DFT results

Calculations on a surface Mo atom (bonded to O and 10 Mo, and to C of the adsorbate; 1.0 Å below the adsorbate-free surface's top heavy atom) beside intact adsorbed MgCp2 on Mo(110)-(2×1)-O (θ = 1/2, 3-fold hollow sites) (at a coverage of 0.89/nm²) with RPBE ΔSCF on r2SCAN+rVV10 geometries (remark: its lab check passed, but had no case like this; partly dissociated, with a bond stretched by over 18%) yield a core-level Mo 3d5/2 binding energy (from the Fermi level, calibrated to one measured line) of 228.09 eV and a core-level Mo 3d5/2 binding-energy shift (relative to the substrate's own line) of 0.20 eV.